## rhombohedral FePd3GaAl3 [#160]
r²SCAN results
bulk elastic modulus: 158 GPa